{"compound": "cubic Ge1 In1", "space_group": "F-43m, No. 216", "method": "r²SCAN", "mean atomic volume [Å³/atom]": 29.0}
{"compound": "tetragonal Ca2 Fe1 O6 Sb1", "space_group": "P4/mmm, No. 123", "method": "SevenNet-0 (machine-learned potential)", "mean atomic volume [Å³/atom]": 12.5}
{"compound": "perovskite MgCNi3", "method": "PBEsol", "mean atomic volume [Å³/atom]": 10.7}
{"compound": "trigonal Ga4 S3 Se1", "space_group": "P3m1, No. 156", "system": "biaxially strained by +1% in the (0001) plane", "method": "PBEsol+D3", "mean atomic volume [Å³/atom]": 22.0}
{"compound": "monoclinic Ge2 Hf1 Nb1 Si2", "space_group": "C2, No. 5", "system": "-1% uniaxial deformation along [010]", "method": "PBE", "mean atomic volume [Å³/atom]": 16.2}
{"compound": "Ge7Si", "space_group": "Cm", "method": "PBEsol", "mean atomic volume [Å³/atom]": 22.4}
{"compound": "BiSbTe3", "space_group": "P3m1", "method": "PBEsol+D3", "mean atomic volume [Å³/atom]": 32.3}
{"compound": "HfZrSi2", "space_group": "P21/m", "method": "optB86b-vdW", "mean atomic volume [Å³/atom]": 17.3}